{"compound": "N1 Nb1", "space_group": "P63mc", "method": "DFT (PBE)", "average DOS within approximately ±0.2 eV of the Fermi level [states/eV per atom]": 0.293, "⟨v_F⟩ [10⁵ m/s]": 3.101}
{"compound": "CuPt-ordered Ga0.5Al0.5As", "system": "-3% uniaxial strain along [0001]", "method": "GFN1-xTB (tight binding)", "remark": "without LO-TO splitting", "top zone-centre optical mode [cm⁻¹]": 338}
{"compound": "Al2 C1 S1", "space_group": "R3m", "system": "-2.4% biaxial strain in the (0001) plane", "method": "r2SCAN+D3(BJ)", "electron effective mass [m_e]": 0.33}
{"compound": "PtNiSi2", "space_group": "Pmn21", "system": "+0.8% biaxial strain in the (100) plane", "method": "r2SCAN meta-GGA", "average DOS within approximately ±0.2 eV of the Fermi level [states/eV per atom]": 0.285}
{"compound": "O4 Si1 Zr1", "space_group": "P2", "method": "PBEsol0", "calculated VBM–CBM gap [eV]": 7.21, "experimental value": "O4 Si1 Zr1 (phase not stated): band gap = 6.5 eV"}
{"compound": "gray selenium (Se)", "system": "+1.6% uniaxial strain along [11-20]", "method": "PBE+D3(BJ)", "calculated VBM–CBM gap [eV]": 0.51, "experimental value": "unstrained Se (P3121): band gap = 1.8 eV (0 K)"}
{"compound": "Mo1 Nb1 Si6 Ti1", "space_group": "P2", "system": "+2.4% biaxial strain in the (001) plane", "method": "WC", "mean atomic volume [Å³ per atom]": 14.5}
{"compound": "YGaN2", "space_group": "P3m1", "system": "on the lattice of ScGaN2", "method": "HSEsol", "calculated E_g^dir [eV]": 3.017}
{"compound": "Al1 Ga2 In3 Sb6", "space_group": "Cm", "method": "r2SCAN+D3(BJ)", "enthalpy of formation [eV/atom]": -0.19}
{"compound": "Au3 K1 O2", "space_group": "P-3m1", "method": "DFT (PBE)", "enthalpy of formation [eV/atom]": -0.39}
{"compound": "monoclinic Ag3VO4", "system": "-2.25% biaxial strain in the (001) plane, other dimensions held", "method": "DFT (PBEsol)", "lowest ω_opt(Γ) (< 0 if imaginary) [cm⁻¹]": 43.27}
{"compound": "Ge2 Nb1 Sc1", "space_group": "Pmn21", "system": "+1.5% biaxial strain in the (100) plane, other dimensions held", "method": "DFT (PBE)", "average distance from each atom to its closest neighbor [Å]": 2.667, "smallest first-neighbour distance of scandium [Å]": 2.725, "d_max from Sc to its first coordination shell [Å]": 3.135}